[HSE06] c-Si, Sn_Si-Fe_i pair, charge +1, spin 3/2, about C2v symmetry, nucleus: Si with 4 Si at 2.34 to 2.41 Å and 1 Fe at 2.77 Å, 2.77 Å from the atom with the most spin, mean of 4 alike: spin density integrated over the atom's Voronoi cell = -0.009 electrons, atomic s spin population ρs (PAW sphere) = 0.001 electrons, Np↑ − Np↓ in the atom's PAW sphere = -0.005 electrons, Nd↑ − Nd↓ in the atom's PAW sphere = 0.002 electrons
[r²SCAN+rVV10] Si(OEt)4 adsorbed on bare Co(0001), molecular adsorption, coverage 0.68 nm⁻²: net Bader charge of the adsorbate = -0.08 e, Φ(with adsorbate) − Φ(without adsorbate) = -1.74 eV, absolute Hirshfeld spin moment of the adsorbate = 0.12 Bohr magnetons